Simulation summary

VBr2Cl (space group Ama2), on the lattice of TiBr2Cl / HSE12 / magnetic moment 0.50 μB/atom
BaFePtO6 (space group P-31c), antiferromagnetic order between adjacent (0001) planes / rSCAN (remark: doubtful) / density of states within about 0.4 eV of the Fermi level 0.541 states/eV per atom